clean (111) surface of rhodium, Xe atom (bonded to Rh of the surface) of reacted XeF2 (split into Xe (on Rh) and 2 × F (on Rh)), 1.01 nm⁻² coverage by r²SCAN+rVV10 (remark: other products may be lower) -> xenon–rhodium bond distance to the surface 2.94 angstrom, vertical offset Δz from the highest non-H atom of the pre-adsorption surface 3.0 angstrom